[r2SCAN+rVV10 with HSE06 band edges] Fm-3m LiBr(100) on I41/amd TiO2(112): VBM of LiBr relative to TiO2 = 0.993 eV, CBM of LiBr relative to TiO2 = 3.53 eV
[r2SCAN+rVV10 with HSE06 band edges] cubic BaTe (100) on an orthorhombic Ta3N5 (001) substrate: VBM of BaTe relative to Ta3N5 = 0.858 eV, CBM of BaTe relative to Ta3N5 = 0.666 eV